r²SCAN run on TcAlGe (Fdd2) finished: magnetization M = 0.00 μ_B/atom
r²SCAN run on Al3Ni2La (Cmcm, no. 63) finished: magnetization M = 0.00 μ_B/atom
r2SCAN+rVV10 run on GaCdI3 (R-3, no. 148) finished: magnetization M = 0.00 μ_B/atom
GGA-PBE run on AuAgAc2 (Fm-3m, no. 225) finished: magnetization M = 0.00 μ_B/atom
r²SCAN run on Ru2PtSiP (P3m1) finished: magnetization M = 0.00 μ_B/atom
r²SCAN run on KInO2 (R-3m) finished: magnetization M = 0.00 μ_B/atom
GGA-PBE run on Ca2LaPt (Pnma) finished: magnetization M = 0.00 μ_B/atom
r²SCAN run on K2MgO2 (Ibam) finished: magnetization M = 0.00 μ_B/atom
vdW-DF-cx run on MgPbGe2Cl14 (P-31c, no. 163) finished: magnetization M = 0.00 μ_B/atom
r²SCAN run on MoMgO3 (P-1, no. 2) finished: magnetization M = 0.00 μ_B/atom
r²SCAN run on Na4O4H2 (Cm, no. 8) finished: magnetization M = 0.00 μ_B/atom
r²SCAN run on BaAl2 (P6/mmm) finished: magnetization M = 0.00 μ_B/atom